MACE-MPA-0 (machine-learned potential) gives rhombohedral Sc$_{2}$Ag$_{5}$Al [#166] (-3% uniaxial strain along [11-20], other dimensions held) a strain energy of 7.424 meV per atom and a uniaxial tensile stress (negative in compression) of -4.497 GPa.
DFT-r2SCAN predicts that B2AsN [P-4m2] has a ΔE$_{f}$ of 0.02 eV/atom.